Simulation summary

According to r²SCAN, N1 O3 Ti4 [Pm3̄m] has a stiffness matrix element C11 of 532 GPa, a stiffness matrix element C12 of 79.7 GPa and a stiffness matrix element C44 of 64.8 GPa.

At the r²SCAN level, Ni3Zn2As [R-3m] shows a stiffness matrix element C11 of 207 GPa, a stiffness matrix element C12 of 115 GPa, a stiffness matrix element C13 of 121 GPa, a stiffness matrix element C33 of 311 GPa, a stiffness matrix element C44 of 64.3 GPa and a stiffness matrix element C14 of 16.3 GPa.

According to r²SCAN shifted to the HSE06 gap, Hg1 K1 O2 Rb1 [I4mm] has a photon energy at which the direct absorption coefficient reaches 1 μm⁻¹ of 4.18 eV, a computed excess of the optical onset over the energy gap of 0.70 eV, a photon energy at which the direct absorption coefficient reaches 10 μm⁻¹ of 4.25 eV, an absorption coefficient at 589 nm from direct transitions of 0.00 per μm and a limiting efficiency of a 0.5-micrometre-thick solar cell based on the direct absorption spectrum of 0.0 %.

At the r²SCAN level, Mg4Co [Ibam] shows a d_NN(Co–Co) of 2.55 Å and a minimum Mg–Co interatomic distance of 2.63 Å.

According to r²SCAN shifted to the HSE06 gap, Ba3 O9 Pb1 Ta2 [P3̄m1] has a photon energy at which the direct absorption coefficient reaches 1 μm⁻¹ of 4.14 eV, a computed excess of the optical onset over the energy gap of 0.37 eV, a photon energy at which the direct absorption coefficient reaches 10 μm⁻¹ of 4.33 eV, an absorption coefficient at 589 nm from direct transitions of 0.00 per μm and a limiting efficiency of a 0.5-micrometre-thick solar cell based on the direct absorption spectrum of 0.1 %.

According to r²SCAN+rVV10, Ag2 Br2 Cd1 S1 [Cmc2₁] has an E_form of -0.50 eV/atom.

According to r²SCAN, Li2 S6 U1 V2 [C2/m] has a b-axis electron effective mass of 1.6 m_e and an effective mass of electrons along the crystallographic a axis of 13 m_e.

At the r²SCAN level, Cu1 Ti2 Zn1 [Fm3̄m] shows a volume per atom of 14.9 A^3/atom.

According to r²SCAN shifted to the HSE06 gap, Cu1 F1 Nb1 O3 [P1̄] has a refractive index at 589 nm for light polarized at 38° to b of 1.88, a principal refractive index at 589 nm (42° from a) of 2.01 and a principal index of refraction at λ = 589 nm with vibration direction 5° from c of 2.15.

According to r²SCAN, B2 C1 Ce1 Rh2 [I4/mmm] has a ħω_p (intraband, unscreened) of 2.04 eV, a lowest-energy plasmon of 15.52 eV, a plasmonic figure of merit −ε′/ε″ at 633 nm of 0.00, a fraction of incident sunlight absorbed by an opaque specimen of 44 %, a luminous transmittance T_lum for a 10 nm thin film of 23 % and an average interband ε₂ between 800 and 2500 nm of 41.

According to r²SCAN, Cu5 Ni5 Sr2 [Pmmm] has a magnetic moment of 0.00 Bohr magnetons per atom.

According to r²SCAN, Mg2CoNiAs2 [Ibam] has a Co 3d PDOS per atom integrated over occupied states of 8.0, a mean energy of the filled cobalt 3d states measured from the Fermi level of -2.07 eV, a Ni 3d PDOS per atom integrated over occupied states of 9.0, a mean energy of the filled nickel 3d states measured from the Fermi level of -2.18 eV, an As 4s PDOS per atom integrated over occupied states of 1.7 and a mean energy of the filled arsenic 4s states measured from the Fermi level of -12.09 eV.